{"formula": "Sr4OCl6", "sg": "P6_3mc, hexagonal", "case": "potassium dopant on a strontium site (K_{Sr}) (10-fold site), substitution level 1/16", "xc": "LDA", "net spin magnetization integrated over the cell [Bohr magnetons]": 1, "max. atomic spin moment ms [Bohr magnetons]": 0.696}
{"formula": "calcium titanium fluoride (CaTiF6)", "sg": "R-3, rhombohedral", "case": "neutral vacant calcium site (Va_{Ca}), simulation box of 32 atoms", "xc": "HSE06", "net spin magnetization integrated over the cell [Bohr magnetons]": 2}